First-principles data

Task: estimate the r2SCAN result for monoclinic Pd₈FeMn₂ [C2/m, monoclinic].
Answer: mean atomic volume 14.7 Å³/atom

Task: estimate the r2SCAN result for Mg5MnPt6 [Immm].
Answer: modulus of rigidity (G) 67.0 GPa, elastic modulus (E) 174 GPa, Poisson's ratio ν 0.30, ρ 12.1 g/cm^3, bulk modulus under hydrostatic loading 143 GPa and universal anisotropy 0.83